DFT results

When CaIn2SnO6 (No. 146) (+1.5% biaxial strain in the (10-10) plane) is calculated with PBEsol, the ΔE vs. the undeformed cell is 3.947 meV/atom and the average in-plane stress (σxx + σyy)/2 (tensile > 0) is 3.217 GPa.

When AlBP2 (No. 156) (+2% uniaxial strain along [11-20]) is calculated with PBEsol, the ΔE vs. the undeformed cell is 3.442 meV/atom and the axial stress under uniaxial loading (tensile positive) is 3.459 GPa.

When Al4P2AsSb (No. 160) (+1.5% biaxial strain in the (0001) plane) is calculated with GFN1-xTB (tight binding), the ΔE vs. the undeformed cell is 4.151 meV/atom and the average in-plane stress (σxx + σyy)/2 (tensile > 0) is 1.948 GPa.

We ran PBEsol on Cs3Rb2CuSb2 (No. 166) (+4.5% shear strain between [0001] and [11-20]) and found that its ΔE vs. the undeformed cell is 1.110 meV/atom and its shear stress is 0.197 GPa.

When CaLa2Ga3 (No. 123) (+2.4% uniaxial strain along [001]) is calculated with BEEF-vdW (remark: doubtful), the ΔE vs. the undeformed cell is 1.223 meV/atom.

When SrAl2Te4 (No. 97) (-2.25% biaxial strain in the (001) plane) is calculated with r2SCAN, the ΔE vs. the undeformed cell is 5.748 meV/atom and the average in-plane stress (σxx + σyy)/2 (tensile > 0) is -1.269 GPa.

When ScGaAlN3 (No. 107) (+1.6% uniaxial strain along [001]) is calculated with PBEsol, the ΔE vs. the undeformed cell is 1.893 meV/atom and the axial stress under uniaxial loading (tensile positive) is 3.974 GPa.

We ran r2SCAN on chalcopyrite CdSnAs2 (+1.6% biaxial strain in the (110) plane, other dimensions held) and found that its ΔE vs. the undeformed cell is 5.674 meV/atom and its average in-plane stress (σxx + σyy)/2 (tensile > 0) is 1.933 GPa.